Si0.5Ge0.5(100)-(2×1), with one H on each dimer atom, then modified (H replaced by Cl: 6.5 per nm²), recoil ejection of GeCl from the surface, kick along the outward normal to the group GeCl as a whole, which has 3 Ge-Si bonds to the surface and whose Ge lies 2.09 Å below the highest atom, 1.22 nm² cell at 0 K, one trajectory after a recoil of 7.902 eV
functional: r²SCAN molecular dynamics
gain in potential energy (at 14.89 fs): 0.88 eV
gain in potential energy (at 30.22 fs): 2.45 eV
gain in potential energy (at 47.61 fs): 3.91 eV
gain in potential energy (at 72.01 fs): 4.68 eV
gain in potential energy (at 95.86 fs): 5.02 eV
gain in potential energy (at 127.66 fs): 5.51 eV